{"formula": "C14H16N6NiO4S2", "sg": "P-1", "xc": "r2SCAN+rVV10", "E_VBM − E_VBM(opposite spin) [eV]": 0.07, "onset of opposite-spin states above the bottom of the conduction band [eV]": 0.00}
{"formula": "CeO6RhSr2", "sg": "P2_1/c", "xc": "r2SCAN", "E_VBM − E_VBM(opposite spin) [eV]": 0.25, "onset of opposite-spin states above the bottom of the conduction band [eV]": 1.30}
{"formula": "Cr2S3", "sg": "R-3c", "xc": "r2SCAN", "E_VBM − E_VBM(opposite spin) [eV]": 0.34, "onset of opposite-spin states above the bottom of the conduction band [eV]": 0.33}
{"formula": "Cs2O6OsRb3", "sg": "C2/m", "xc": "r2SCAN", "E_VBM − E_VBM(opposite spin) [eV]": 1.46, "onset of opposite-spin states above the bottom of the conduction band [eV]": 0.22}